First-principles data

Task: estimate the optB88-vdW//rev-vdW-DF2 result for the dissociation of adsorbed COOH into adsorbed CO<sub>2</sub> and H on Mo(111) (remark: the same calculation in rev-vdW-DF2 missed its lab check).
Answer: reaction barrier measured from the adsorbed reactant 0.53 eV

Task: estimate the RPBE//rev-vdW-DF2 result for Al(C<sub>2</sub>H<sub>5</sub>)I* dissociation into AlI* and C<sub>2</sub>H<sub>5</sub>* on the Al/Sc-terminated Al<sub>3</sub>Sc(111) surface.
Answer: reaction barrier measured from the adsorbed reactant 1.26 eV

Q: What does RPBE//rev-vdW-DF2 give for the dissociation of adsorbed NHNH into adsorbed NHN and H on Rh(111)?
A: The reaction barrier measured from the adsorbed reactant is 0.89 eV and the TS energy vs. gas-phase reactant is -0.20 eV.

Task: estimate the rev-vdW-DF2 result for the dissociation step *CCHCO → *CHC + *CO on the (211) facet of Ir (remark: this method missed its lab check).
Answer: reaction barrier measured from the adsorbed reactant 0.38 eV

Q: What does r2SCAN+rVV10//rev-vdW-DF2 give for the reaction CH3C(C)CHC(C)CH3* → CH3C(C)CH* + CH3CC* on Ru(0001) precovered with 3.9 N per nm² (1.02 nm² cell) (remark: the same calculation in rev-vdW-DF2 missed its lab check on clean surfaces' barriers; the layer rearranges into a higher form than its reference, and a lower one may exist; the search may have missed a lower arrangement of the layer)?
A: The reaction barrier measured from the adsorbed reactant is 1.55 eV, the activation barrier for the back reaction starting from separately adsorbed products is 0.78 eV and the difference in gas-referenced transition-state energy between the covered and clean surfaces (covered − clean) is 1.14 eV.

Q: What does rev-vdW-DF2 give for the loss of one H atom from adsorbed CH<sub>2</sub>CHCH to the Co/Si-terminated CoSi<sub>2</sub>(110) surface, leaving CHCHCH* and H* (remark: this method missed its lab check)?
A: The reaction barrier measured from the adsorbed reactant is 0.89 eV.

Task: estimate the optB88-vdW//rev-vdW-DF2 result for the dissociation of SiIN(C(CH<sub>3</sub>)(NCH<sub>3</sub>))(CH<sub>3</sub>)* into SiN(C(CH<sub>3</sub>)(NCH<sub>3</sub>))(CH<sub>3</sub>)* and I* on Si-terminated IrSi(011) (b < a < c setting) (remark: the same calculation in rev-vdW-DF2 missed its lab check).
Answer: reaction barrier measured from the adsorbed reactant 0.41 eV

Task: estimate the rev-vdW-DF2 result for the reaction CH3Cl* → CH3* + Cl* on N/Ti-terminated TiN(100) (remark: this method missed its lab check; a structure isn't fully relaxed).
Answer: reaction barrier measured from the adsorbed reactant 0.43 eV and TS energy vs. gas-phase reactant -0.03 eV

Q: What does rev-vdW-DF2 give for the loss of one I atom from adsorbed SiF<sub>2</sub>I to the Ni/Si-terminated NiSi(111) surface, leaving SiF<sub>2</sub>* and I* (remark: this method missed its lab check)?
A: The reaction barrier measured from the adsorbed reactant is 0.18 eV.